- CdHgZn2S4 in No. 156, (0001) plane strained biaxially by +2.4%: DFT-PBEsol strain perpendicular to the (0001) plane -1.746 %
- PbCd2S3 in No. 9, uniaxial ε_[010] = -3.6%, ε⊥ = 0: SevenNet-l3i5 (machine-learned potential) elastic strain energy 6.617 meV per atom, σ_uniaxial (tensile > 0) -2.014 GPa
- CoPtNi2Si4 in No. 6, under uniaxial strain of -2% in the [001] direction: SevenNet-l3i5 (machine-learned potential) elastic strain energy 1.268 meV per atom, σ_uniaxial (tensile > 0) -1.580 GPa
- W3MoTe8 in No. 187: r2SCAN+rVV10 cell volume per atom 25.7 Å³/atom
- La2PbSnO6 in No. 148: DFT-PBEsol total (electronic + ionic) dielectric constant 26.2
- BaPbO2 in No. 166: MACE-MPA-0 (machine-learned potential) Hill-averaged shear modulus GH 8.46 GPa, Hill-averaged Young's modulus 23.66 GPa, stiffness matrix element C11 47.88 GPa, stiffness matrix element C12 22.59 GPa, stiffness matrix element C13 28.84 GPa, stiffness matrix element C33 126.7 GPa
- HfMn6Ga6 in P6/mmm: PET-OMat-S (machine-learned potential) cell volume per atom 14.2 Å³/atom
- BAl3As4 in Amm2, +1.5% biaxial strain in the (100) plane: DFT-PBEsol (remark: doubtful: the gap is so narrow that the bands may be inverted) electron band mass 0.10 mₑ